compound	symmetry	case	functional	remark	result
MgTa2O6	Pbcn	-	r2SCAN	-	density 7.84 g/cm^3; decomposition energy (negative if stable) -47 meV/atom; cohesive energy E$_c$ 6.99 eV/atom
W$_3$B$_2$	Fddd, no. 70	(001) face, slab: large	RPBE	-	oxygen adsorption energy calculated with the RPBE functional -0.97 eV
thortveitite-type cadmium pyroarsenate	-	(110) face	band alignment (HSE06, as a correction to r2SCAN+rVV10)	about 0.5 eV more on a face of like energy	VBO for holes coming from InP (HSE06, most stable face) 2.41 eV
Fe$_2$Be	I4/mmm, no. 139	-	r2SCAN	-	shear modulus G 58 GPa; elastic modulus 155 GPa
Ba$_3$Fe$_2$O$_6$	I4/mmm, no. 139	(001) face	r2SCAN+rVV10	-	surface energy γ 0.6 J/m^2
Zr$_2$N	P4$_2$/mnm, no. 136	(211) face	r2SCAN+rVV10	-	E$_{vac}$ − E$_F$ 3.2 eV
Ca7Mg24SnO32	Fmmm	-	r2SCAN0	-	formation energy from the elements -2.9 eV/atom
LiMgPdSb	F$\bar{4}$3m, no. 216	-	r2SCAN	-	magnetic moment per atom 0.0 Bohr magnetons per atom
Zn$_3$BeO$_4$	I$\bar{4}$2m, no. 121	-	r2SCAN+rVV10	-	DOS effective mass of electrons m$_{de}$ 0.29 m0; hole DOS mass 3.06 m0; minimum energy separation to the next conduction band for states near the CBM 3.89 eV; lightest principal electron mass 0.29 m0; largest principal value of the conduction-band effective mass tensor 0.30 m0; magnitude of the exchange splitting of the conduction band edge 0.00 eV
Cu$_2$CdGeTeSe$_3$	Cm, no. 8	-	HSE06	-	calculated energy band gap 0.8 eV
Mg3ZnS4	Pmn21	-	r2SCAN+rVV10	-	mean atomic volume 22 Å³ per atom
TlY3O6	Ia-3	-	a search for surface states (r2SCAN)	-	calculated total in-gap energy width of surface states 0.17 eV; calculated extent of occupied surface states into the band gap 0.17 eV; calculated extent of unoccupied surface states into the band gap 0.00 eV
Y$_3$ScO$_6$	R$\bar{3}$, no. 148	-	r2SCAN+rVV10	-	formation energy from the elements -3.9 eV/atom
La$_3$Si	Pnma, no. 62	(011) face	PBEsol	-	surface energy γ 0.9 J/m^2
MgCr$_2$F$_{12}$	R$\bar{3}$, no. 148	-	r2SCAN+rVV10	-	shear modulus G 17 GPa; elastic modulus 41 GPa
LiScSi$_2$O$_6$ clinopyroxene	C2/c, no. 15	(100) face	r2SCAN	-	surface energy γ 1.1 J/m^2